Computed values

Compound, System, Theory, Remark, Calculated change in the band gap on doping (between the host-like band edges) [eV]
"hexagonal wurtzite CdSe (P6₃mc) containing 2.4×10²⁰ Al per cm³ on Cd sites, 1.39% of them", "ordered neutral dopants, r2SCAN+rVV10 lattice parameters of the pristine host, spin-orbit coupling neglected", r²SCAN, the same calculation in HSE06 missed its lab check, -0.007